DFT results

Within r2SCAN, V2Bi24O41 in No. 16 is found to have a magnetic moment per atom of 0.00 μ_B/atom.
NaLi2Bi in Fm-3m was studied in HSE06, where its calculated minimum direct energy gap equals 1.13 eV.
Within Kwant, on bands from HSE06 with spin-orbit coupling, AlSiP in No. 160 (plane: (1 0 1), donors: 5, acceptors: 5, bias: 2, permittivity: 27.4) (remark: for an indirect gap, without phonons, with a chosen permittivity of 27.4) is found to have a tunnelling current density under 2 V reverse bias of -1.07 log₁₀ of A/cm².
Within r2SCAN, SnZr3O8 in No. 3 is found to have a magnetic moment per atom of 0.00 μ_B/atom.
Zr2Sc2N3 in No. 12 was studied in r2SCAN, where its calculated E_gap equals 0.00 eV.
Ta3Te2 in No. 139 was studied in linear response in PBEsol, with spin-orbit coupling, where its λep including spin-orbit effects equals 0.47.
Within r2SCAN, a (100)-oriented Nb5Te4 surface in No. 87 (remark: perhaps lowered by a distortion) is found to have a γ_surf of 0.36 J/m2.
Within r²SCANh, BaCdC2O6 in No. 148 (remark: without LO-TO splitting) is found to have a top zone-centre optical mode of 1439 cm^-1.